- CrCuHfS4 (space group Imma, no. 74): r2SCAN rms displacement of Hf along the a axis at 298 K 0.084 Å, rms displacement of Hf along the b axis at 298 K 0.095 Å, rms vibrational amplitude of hafnium in the c direction at 298 K 0.093 Å, rms displacement of S along the a axis at 298 K 0.084 Å, rms displacement of S along the b axis at 298 K 0.081 Å, rms vibrational amplitude of sulfur in the c direction at 298 K 0.083 Å
- F7K2RbZn2 (space group I4/mmm, no. 139): r2SCAN rms vibrational amplitude of rubidium in the c direction at 298 K 0.103 Å, rms vibrational amplitude of rubidium in a direction perpendicular to c at 298 K 0.102 Å, rms vibrational amplitude of potassium in the c direction at 298 K 0.105 Å, rms vibrational amplitude of potassium in a direction perpendicular to c at 298 K 0.132 Å, rms vibrational amplitude of zinc in the c direction at 298 K 0.088 Å, rms vibrational amplitude of zinc in a direction perpendicular to c at 298 K 0.081 Å
- C2GaV3 (space group P6_3/mmc, no. 194): r2SCAN rms vibrational amplitude of vanadium in the c direction at 298 K 0.052 Å, rms vibrational amplitude of vanadium in a direction perpendicular to c at 298 K 0.051 Å, rms vibrational amplitude of gallium in the c direction at 298 K 0.057 Å, rms vibrational amplitude of gallium in a direction perpendicular to c at 298 K 0.084 Å, rms vibrational amplitude of carbon in the c direction at 298 K 0.060 Å, rms vibrational amplitude of carbon in a direction perpendicular to c at 298 K 0.056 Å
- BaLa2N6Ta2 (space group I4/mmm, no. 139): r2SCAN rms vibrational amplitude of barium in the c direction at 298 K 0.078 Å, rms vibrational amplitude of barium in a direction perpendicular to c at 298 K 0.074 Å, rms vibrational amplitude of lanthanum in the c direction at 298 K 0.070 Å, rms vibrational amplitude of lanthanum in a direction perpendicular to c at 298 K 0.071 Å, rms vibrational amplitude of tantalum in the c direction at 298 K 0.060 Å, rms vibrational amplitude of tantalum in a direction perpendicular to c at 298 K 0.058 Å
- Sr4ZrN4 (space group P-1): r2SCAN rms displacement of N along the a axis at 298 K 0.099 Å, rms displacement of N along the b axis at 298 K 0.101 Å, rms vibrational amplitude of nitrogen in the c direction at 298 K 0.100 Å
- NASICON-type As3NaO12Zr2: r2SCAN rms vibrational amplitude of oxygen in the c direction at 298 K 0.123 Å, rms vibrational amplitude of oxygen in a direction perpendicular to c at 298 K 0.123 Å
- Au2PrSi2 (space group I4/mmm, no. 139): r2SCAN rms vibrational amplitude of praseodymium in the c direction at 298 K 0.079 Å, rms vibrational amplitude of praseodymium in a direction perpendicular to c at 298 K 0.079 Å, rms vibrational amplitude of gold in the c direction at 298 K 0.101 Å, rms vibrational amplitude of gold in a direction perpendicular to c at 298 K 0.096 Å, rms vibrational amplitude of silicon in the c direction at 298 K 0.078 Å, rms vibrational amplitude of silicon in a direction perpendicular to c at 298 K 0.086 Å
- Na2Cu(NO3)4 (space group P21/c): r2SCAN rms displacement of Na along the a axis at 298 K 0.153 Å, rms displacement of Na along the b axis at 298 K 0.159 Å, rms vibrational amplitude of sodium in the c direction at 298 K 0.183 Å, rms displacement of Cu along the a axis at 298 K 0.142 Å, rms displacement of Cu along the b axis at 298 K 0.128 Å, rms vibrational amplitude of copper in the c direction at 298 K 0.122 Å
- B4MgO7 (space group Cmcm, no. 63): r2SCAN rms displacement of O along the a axis at 298 K 0.060 Å, rms displacement of O along the b axis at 298 K 0.060 Å, rms vibrational amplitude of oxygen in the c direction at 298 K 0.058 Å
- Pr4S12Si3 (space group R3c, no. 161): r2SCAN rms vibrational amplitude of praseodymium in the c direction at 298 K 0.113 Å, rms vibrational amplitude of praseodymium in a direction perpendicular to c at 298 K 0.112 Å, rms vibrational amplitude of silicon in the c direction at 298 K 0.092 Å, rms vibrational amplitude of silicon in a direction perpendicular to c at 298 K 0.091 Å, rms vibrational amplitude of sulfur in the c direction at 298 K 0.105 Å, rms vibrational amplitude of sulfur in a direction perpendicular to c at 298 K 0.110 Å
- Ba3Ag2Zn2P4 (space group P-3m1): r2SCAN+rVV10 rms vibrational amplitude of barium in the c direction at 298 K 0.094 Å, rms vibrational amplitude of barium in a direction perpendicular to c at 298 K 0.093 Å, rms vibrational amplitude of silver in the c direction at 298 K 0.104 Å, rms vibrational amplitude of silver in a direction perpendicular to c at 298 K 0.093 Å, rms vibrational amplitude of zinc in the c direction at 298 K 0.098 Å, rms vibrational amplitude of zinc in a direction perpendicular to c at 298 K 0.122 Å
- CrGe2La6S14 (space group P1, no. 1): r2SCAN rms displacement of La along the a axis at 298 K 0.093 Å, rms displacement of La along the b axis at 298 K 0.089 Å, rms vibrational amplitude of lanthanum in the c direction at 298 K 0.088 Å, rms displacement of Cr along the a axis at 298 K 0.126 Å, rms displacement of Cr along the b axis at 298 K 0.086 Å, rms vibrational amplitude of chromium in the c direction at 298 K 0.108 Å
- H-BLaO3 (space group P2_1/m, no. 11): r2SCAN rms displacement of O along the a axis at 298 K 0.095 Å, rms displacement of O along the b axis at 298 K 0.097 Å, rms vibrational amplitude of oxygen in the c direction at 298 K 0.122 Å
- Dy3LaS6 (space group P2_1/m, no. 11): r2SCAN rms displacement of La along the a axis at 298 K 0.085 Å, rms displacement of La along the b axis at 298 K 0.076 Å, rms vibrational amplitude of lanthanum in the c direction at 298 K 0.086 Å, rms displacement of Dy along the a axis at 298 K 0.089 Å, rms displacement of Dy along the b axis at 298 K 0.083 Å, rms vibrational amplitude of dysprosium in the c direction at 298 K 0.085 Å
- PSSe3Y (space group P-1, no. 2): r2SCAN+rVV10 rms displacement of Se along the a axis at 298 K 0.117 Å, rms displacement of Se along the b axis at 298 K 0.136 Å, rms vibrational amplitude of selenium in the c direction at 298 K 0.135 Å, rms displacement of S along the a axis at 298 K 0.123 Å, rms displacement of S along the b axis at 298 K 0.114 Å, rms vibrational amplitude of sulfur in the c direction at 298 K 0.135 Å
- NdGaO3 (space group Pnma): r2SCAN rms displacement of O along the a axis at 298 K 0.077 Å, rms displacement of O along the b axis at 298 K 0.075 Å, rms vibrational amplitude of oxygen in the c direction at 298 K 0.074 Å
- FHo4Na5O16Si4 (space group I-4, no. 82): r2SCAN rms vibrational amplitude of sodium in the c direction at 298 K 0.155 Å, rms vibrational amplitude of sodium in a direction perpendicular to c at 298 K 0.104 Å, rms vibrational amplitude of holmium in the c direction at 298 K 0.068 Å, rms vibrational amplitude of holmium in a direction perpendicular to c at 298 K 0.064 Å, rms vibrational amplitude of silicon in the c direction at 298 K 0.060 Å, rms vibrational amplitude of silicon in a direction perpendicular to c at 298 K 0.066 Å
- Sb3ZnZr5 (space group P6_3/mcm, no. 193): r2SCAN rms vibrational amplitude of zirconium in the c direction at 298 K 0.069 Å, rms vibrational amplitude of zirconium in a direction perpendicular to c at 298 K 0.069 Å, rms vibrational amplitude of zinc in the c direction at 298 K 0.085 Å, rms vibrational amplitude of zinc in a direction perpendicular to c at 298 K 0.075 Å, rms vibrational amplitude of antimony in the c direction at 298 K 0.074 Å, rms vibrational amplitude of antimony in a direction perpendicular to c at 298 K 0.067 Å
- Rb3Sr2UO6 (space group C2/m): r2SCAN+U rms displacement of Rb along the a axis at 298 K 0.132 Å, rms displacement of Rb along the b axis at 298 K 0.121 Å, rms vibrational amplitude of rubidium in the c direction at 298 K 0.116 Å, rms displacement of Sr along the a axis at 298 K 0.075 Å, rms displacement of Sr along the b axis at 298 K 0.075 Å, rms vibrational amplitude of strontium in the c direction at 298 K 0.096 Å
- ORb6Te2 (space group P-3m1, no. 164): r2SCAN+rVV10 rms vibrational amplitude of rubidium in the c direction at 298 K 0.164 Å, rms vibrational amplitude of rubidium in a direction perpendicular to c at 298 K 0.168 Å, rms vibrational amplitude of oxygen in the c direction at 298 K 0.169 Å, rms vibrational amplitude of oxygen in a direction perpendicular to c at 298 K 0.131 Å, rms vibrational amplitude of tellurium in the c direction at 298 K 0.134 Å, rms vibrational amplitude of tellurium in a direction perpendicular to c at 298 K 0.143 Å
- CaMgO4Sn (space group Imma, no. 74): r2SCAN rms displacement of Sn along the a axis at 298 K 0.072 Å, rms displacement of Sn along the b axis at 298 K 0.063 Å, rms vibrational amplitude of tin in the c direction at 298 K 0.068 Å, rms displacement of O along the a axis at 298 K 0.087 Å, rms displacement of O along the b axis at 298 K 0.082 Å, rms vibrational amplitude of oxygen in the c direction at 298 K 0.085 Å
- CaHNaO4Si (space group P2_1, no. 4): r2SCAN rms displacement of H along the a axis at 298 K 0.141 Å, rms displacement of H along the b axis at 298 K 0.140 Å, rms vibrational amplitude of hydrogen in the c direction at 298 K 0.138 Å, rms displacement of Si along the a axis at 298 K 0.072 Å, rms displacement of Si along the b axis at 298 K 0.075 Å, rms vibrational amplitude of silicon in the c direction at 298 K 0.072 Å
- AgF6MgZn (space group C2/c, no. 15): r2SCAN rms displacement of Ag along the a axis at 298 K 0.087 Å, rms displacement of Ag along the b axis at 298 K 0.093 Å, rms vibrational amplitude of silver in the c direction at 298 K 0.084 Å, rms displacement of Mg along the a axis at 298 K 0.088 Å, rms displacement of Mg along the b axis at 298 K 0.090 Å, rms vibrational amplitude of magnesium in the c direction at 298 K 0.106 Å
- FK5O16Pr4Si4 (space group I-4, no. 82): r2SCAN rms vibrational amplitude of potassium in the c direction at 298 K 0.103 Å, rms vibrational amplitude of potassium in a direction perpendicular to c at 298 K 0.097 Å, rms vibrational amplitude of praseodymium in the c direction at 298 K 0.076 Å, rms vibrational amplitude of praseodymium in a direction perpendicular to c at 298 K 0.069 Å, rms vibrational amplitude of silicon in the c direction at 298 K 0.064 Å, rms vibrational amplitude of silicon in a direction perpendicular to c at 298 K 0.070 Å